Task: estimate the r2SCAN meta-GGA result for Hf1 Lu4 Tl3 [I4/mcm].
Answer: magnetization M 0.08 μB per atom

Task: estimate the DFT (PBE) result for H2 Te1 U2 [I4/mmm].
Answer: volumetric mass density 12.86 g/cc, E_hull (compound itself excluded from the hull) 56 meV/atom, cohesive energy per atom 4.20 eV atom⁻¹ and density of states at the Fermi energy 1.22 per eV per atom

Task: estimate the r2SCAN meta-GGA result for Cd1 K1 Tl1 [Pnma].
Answer: volumetric mass density 6.01 g/cc, E_hull (compound itself excluded from the hull) 19 meV/atom, cohesive energy per atom 1.48 eV atom⁻¹ and density of states at the Fermi energy 0.37 per eV per atom

Q: What does r2SCAN meta-GGA give for Gd1 Sb1 Te1 [P4/nmm]?
A: The max. atomic moment is 7.07 Bohr magnetons, the spontaneous magnetization is 0.00 T, the magnitude of the spin polarization at the Fermi level is 0.0 % and the energy advantage of parallel spin alignment over the best alternative arrangement is -6 meV per magnetic atom.

Task: estimate the r2SCAN meta-GGA result for Ag2 Ba1 Se4 Ti1 [Pma2].
Answer: volume 30.4 Å^3/atom

Q: What does r2SCAN meta-GGA give for Cr1 O4 Sc1 [I4₁/a]?
A: The volumetric mass density is 4.31 g/cc, the cohesive energy per atom is 5.83 eV atom⁻¹ and the density of states at the Fermi energy is 0.09 per eV per atom.

Task: estimate the r2SCAN meta-GGA result for N3 Ti7 [R-3m].
Answer: volumetric mass density 4.86 g/cc, E_hull (compound itself excluded from the hull) 47 meV/atom, cohesive energy per atom 5.98 eV atom⁻¹ and density of states at the Fermi energy 0.84 per eV per atom

Task: estimate the r2SCAN meta-GGA result for lead(IV) fluoride [I4₁/amd].
Answer: enthalpy of formation -2.06 eV atom⁻¹
When PbF4 (I4/mmm) is measured, the formation enthalpy is -930.7 kJ/mol (298 K).

Q: What does DFT (PBE) give for orthorhombic perovskite strontium hafnium oxide [Pnma]?
A: The volume is 14.0 Å^3/atom.

Q: What does r2SCAN meta-GGA give for Na2ScTl [Fm-3m]?
A: The volume is 24.4 Å^3/atom.

Task: estimate the r2SCAN meta-GGA result for Ba2 Hf1 O6 W1 [Fm-3m].
Answer: max. atomic moment 0.74 Bohr magnetons, spontaneous magnetization 0.00 T, magnitude of the spin polarization at the Fermi level 0.0 % and energy advantage of parallel spin alignment over the best alternative arrangement -80 meV per magnetic atom

Task: estimate the r2SCAN meta-GGA result for Ba1 K1 O4 Ru1 [I4mm].
Answer: volume 14.7 Å^3/atom

Q: What does r2SCAN meta-GGA give for Ir1 Os9 [R3m]?
A: The cohesive energy per atom is 8.00 eV atom⁻¹ and the density of states at the Fermi energy is 0.57 per eV per atom.

Q: What does r2SCAN meta-GGA give for O5 Sc2 Se2 Ti2 [I4/mmm]?
A: The volume is 15.4 Å^3/atom.

Q: What does r2SCAN meta-GGA give for Ac1 Cs1 Hg1 Te3 [Cmcm]?
A: The enthalpy of formation is -1.29 eV atom⁻¹.

Task: estimate the r2SCAN meta-GGA result for Mo1 O6 Sr2 Zn1 [I4/m].
Answer: volumetric mass density 5.79 g/cc, E_hull (compound itself excluded from the hull) 0 meV/atom and cohesive energy per atom 5.37 eV atom⁻¹